Within r²SCAN, cubic MgCoNiSn (F-43m) is found to have a Mg magnetic moment of -0.03 Bohr magnetons, a Co magnetic moment of 1.38 Bohr magnetons and a Ni magnetic moment of 0.28 Bohr magnetons.
Within r²SCAN+U, CsNiCr2O8 (P-1) is found to have a Ni magnetic moment of 1.05 Bohr magnetons and a Cr magnetic moment of 0.06 Bohr magnetons.
Within r²SCAN, orthorhombic RhPd$_5$Au$_6$ (Immm) is found to have a Rh magnetic moment of 1.02 Bohr magnetons.
Within r²SCAN, rhombohedral Mg$_3$NbFe$_8$ (R3m) is found to have a Nb magnetic moment of -1.17 Bohr magnetons.
tetragonal Hf$_3$FeRu$_4$ (P4/mmm) was studied in r²SCAN, where its Fe magnetic moment equals 3.47 Bohr magnetons.
Within r²SCAN, SrCuZn2F8 (Cmmm) is found to have a Cu magnetic moment of 0.79 Bohr magnetons.
Within r²SCAN, tetragonal Fe$_3$Pd$_{12}$Zn (P4/mmm) is found to have a Zn magnetic moment of -0.03 Bohr magnetons.
monoclinic AlCrCl$_6$ (C2) was studied in r²SCAN+U+rVV10, where its Cr magnetic moment equals 2.73 Bohr magnetons.
Within r²SCAN+rVV10, trigonal Cs$_3$Na$_2$PuCl$_9$ (P-3m1) is found to have a Pu magnetic moment of 3.85 Bohr magnetons.
Within r²SCAN+U, FeMoO₆Sr₂ (C2/m, monoclinic) is found to have a Fe magnetic moment of 3.95 Bohr magnetons and a Mo magnetic moment of -0.46 Bohr magnetons.
orthorhombic ScTi$_2$In (Ama2) was studied in r²SCAN, where its Sc magnetic moment equals 0.37 Bohr magnetons and its In magnetic moment equals -0.08 Bohr magnetons.
rhombohedral PbNp(PO$_4$)$_2$ (R-3) was studied in r²SCAN, where its Np magnetic moment equals 2.65 Bohr magnetons.
monoclinic FrCuCrTe$_3$ (P2$_1$/m) was studied in r²SCAN+rVV10, where its Cu magnetic moment equals -0.06 Bohr magnetons and its Cr magnetic moment equals 3.08 Bohr magnetons.
Within r²SCAN+U, hexagonal Rb$_5$Pu$_3$O$_{12}$ (P-62m) is found to have a Pu magnetic moment of 1.66 Bohr magnetons.
rhombohedral EuY(BO$_3$)$_2$ (R-3) was studied in r²SCAN, where its Eu magnetic moment equals 5.98 Bohr magnetons.
Within r²SCAN, orthorhombic MnPd$_5$Au$_6$ (Cmmm) is found to have a Mn magnetic moment of 4.33 Bohr magnetons.